With PBE+U, we obtain for K₂O₃RbV (P2₁3, #198) an a of 8.770 Å.
Measurements on AlIr (Pm-3m) find a density of 13.709 g/cm³ (X-ray). With PBE, we obtain for AlIr (P3m1, #156) an a of 2.863 Å, a length of lattice vector c of 16.48 Å, a mass per unit volume of 12.45 g cm⁻³, a nearest-neighbor distance averaged over all atoms of 2.562 Å, a d_min(Ir–first shell) of 2.529 Å and a first-shell Ir bond distance (max.) of 2.863 Å.
Calculations on Na2MnGeS4 (I-42m) (-2.4% biaxial strain in the (110) plane) with PBEsol yield an a of 7.109 Å, a length of lattice vector c of 6.063 Å, a mass per unit volume of 3.274 g cm⁻³, a nearest-neighbor distance averaged over all atoms of 2.435 Å, a d_min(S–first shell) of 2.232 Å and a first-shell S bond distance (max.) of 2.406 Å.
In the lab, Cu2HgS4Sn (I-42m) shows a = 5.58 Å (tetragonal) and a density of 5.56 g/cm³ (tetragonal, experimental density). With PBE, we obtain for stannite Cu₂HgS₄Sn an a of 5.645 Å, a length of lattice vector c of 11.06 Å, a mass per unit volume of 5.415 g cm⁻³ and a nearest-neighbor distance averaged over all atoms of 2.381 Å.
Calculations on O₉PbSn₃Sr₂ (P4/mmm, #123) (at 4.5 GPa) with r2SCAN yield an a of 4.037 Å, a length of lattice vector c of 12.11 Å, a mass per unit volume of 7.422 g cm⁻³, a nearest-neighbor distance averaged over all atoms of 2.183 Å and an average Pb-site bond length (12 nearest neighbors) of 2.872 Å.
With rev-vdW-DF2, we obtain for BGaP₂ (P6̄m2, #187) an a of 3.619 Å, a length of lattice vector c of 7.279 Å, a mass per unit volume of 2.866 g cm⁻³ and a nearest-neighbor distance averaged over all atoms of 2.089 Å.
With PBE, we obtain for ordered Zr₀.₅Ti₀.₅Si (Pmn2₁, #31) an a of 3.727 Å, a unit-cell parameter b of 6.772 Å, a length of lattice vector c of 5.183 Å, a mass per unit volume of 4.957 g cm⁻³, a nearest-neighbor distance averaged over all atoms of 2.545 Å and a d_min(Si–first shell) of 2.442 Å.
Calculations on KLiTa2O6 (R3) with PBE yield an a of 5.630 Å, a length of lattice vector c of 14.09 Å, a mass per unit volume of 6.492 g cm⁻³ and a nearest-neighbor distance averaged over all atoms of 2.024 Å.